Simulation summary

Q: What does harmonic transition-state theory on optB88-vdW//rev-vdW-DF2 give for Al(CH3)3I* + Cu* → Al(CH3)2I* + Cu(CH3)* on θ-CuAl2(101) with mixed Al/Cu termination (remark: the same calculation in rev-vdW-DF2 missed its lab check on barriers; the saddle is only one stage's, and another may be higher; DFT didn't follow the whole path)?
A: The 200 °C forward rate constant per site at unit coverages, log10(k/s⁻¹) is 6.1, the 300 °C forward rate constant per site at unit coverages, log10(k/s⁻¹) is 7.1 and the 400 °C forward rate constant per site at unit coverages, log10(k/s⁻¹) is 7.9.

Q: What does HSE06 on r2SCAN geometries give for an H atom (neighbours Zn at 1.72 Å (which has 3 O), In at 1.99 Å (5 O); nearest O at 2.60 and 2.85 Å) at an O vacancy holding one H (charge 0; as H on metal; the missing O was bonded to 3 In and 1 Zn; nearest metals Zn at 1.8 Å, In at 2.2 Å, In at 2.4 Å, In at 2.4 Å and Ga at 3.7 Å) in amorphous InGaZnO4 (remark: a learned potential made the glass; it may ionize in a larger cell; this form is never the stable one in HSE06)?
A: The local s spin magnetization inside the PAW sphere is 0.023 electrons.

Q: What does PBEsol with a finer k-mesh on r2SCAN+rVV10 geometries give for a wurtzite Al0.67Sc0.33N(0001) film sandwiched between Ti-terminated TiN(111) electrodes under short-circuit conditions (8 cation planes thick, ordered alloy with zigzag chains of the rarer cation, rock-salt TiN strained to fit the film, abrupt single-domain model, with 1/3 N removed and 1/3 O added for each outermost cation at its top interface) (remark: not checked against measurements; the electrode is strained by up to 5.6%)?
A: The energy difference between the two polarisation directions (upward minus downward) is -0.65 J m-2.

Task: estimate the TASK on r2SCAN+rVV10 geometries result for 2H-MoTe2 (space group P63/mmc) doped with 1.6×10²¹ cm⁻³ antimony occupying 6.25% of the tellurium sites (bulk layered crystal, periodic array of neutral dopants, at the undoped r2SCAN+rVV10 lattice, no spin-orbit coupling) (remark: not checked against measurements; the band is ill-defined at some k-points; the mass is rough, as the band is strongly mixed).
Answer: Fermi velocity relative to that of the undoped band, corrected for supercell zone folding 0.85